First-principles data

adsorbed RuCl2(CO)3 on Ru(0001) with preadsorbed Al at 13.2 atoms/nm², cell cross-section 1.59 nm^2 | RPBE//rev-vdW-DF2 (remark: the same calculation in rev-vdW-DF2 missed its lab check on clean surfaces; an adsorbed state may be short-lived; it may split as it lands; the search may have missed a lower arrangement of the layer; the clean surface's cell may differ in width) | shift in adsorption energy vs. the clean surface (positive if weaker): 0.57 eV
CH2OH adsorbed on Rh(111) precovered with 1.9 (EtCp) per nm², 1.57 nm² cell | optB88-vdW//rev-vdW-DF2 (remark: the same calculation in rev-vdW-DF2 missed its lab check on clean surfaces; the clean surface's cell may differ in width) | shift in adsorption energy vs. the clean surface (positive if weaker): 0.09 eV
MoO2(acac)2 adsorbed on Mo(321) precovered with 5.4 Si per nm², 1.67 nm² cell, acac: acetylacetonate | RPBE//rev-vdW-DF2 (remark: the same calculation in rev-vdW-DF2 missed its lab check on clean surfaces; an adsorbed state may be short-lived; the clean surface was searched harder than the layer; it binds differently on the clean surface) | shift in adsorption energy vs. the clean surface (positive if weaker): 2.30 eV
IrF6 adsorbed on Ir(211) precovered with 11.0 F per nm², 1.09 nm² cell | rev-vdW-DF2 (remark: this method missed its lab check on clean surfaces; the layer rearranges into a higher form than its reference, and a lower one may exist; an adsorbed state may be short-lived; it binds differently on the clean surface) | shift in adsorption energy vs. the clean surface (positive if weaker): 2.32 eV